DFT results

Q: What does HSE06 give for O-site P (P_O) in m-HfO2 (O site with 3 Hf ligands, mean bond length 2.08 Å, net spin moment 1 μB when the charge is +6 and 0 μB when it is +5, metastable geometry at charge +5) (remark: it has rearranged away from the named sites; one charge is never the lowest (negative U); an unsure charge correction; the host also self-traps holes; such energies were too low in their lab check)?
A: The vertical photoionisation energy for hole release from charge state +6 is 3.58 eV.